Computed values

* aqueous [TaOF(OH)4]²⁻, octahedral, singlet: B3LYP-D4/C-PCM with 12 explicit outer waters mean bond length from Ta to F 2.114 Å, mean bond length from Ta to oxo 1.814 Å, mean bond length from Ta to hydroxide 2.036 Å, number of hydrogen bonds donated to the outer waters 1, number of hydrogen bonds accepted from the outer waters 9